Compound  Case  Functional  Remark  Infrared intensity (per cell, field normal to the surface) [km/mol]
α-cristobalite SiO2(101) surface with 4.9 single silanol groups per nm²  band of the skeletal bend at C bonded to O and Ru (mixed with the skeletal bend at Ru bonded to seven C and O; antisymmetric Ru-C stretch of C bonded to O and Ru; the 2nd highest in wavenumber of 3 such; one mode per cell) at the reacting site after the step O-H* + RuCpEt(CO)2 → O-Ru(C5H5)(CO)2* + C2H6, computational cell 1.6 nm² in area  r2SCAN+rVV10  not checked against measurements; the product may have lower forms  0.0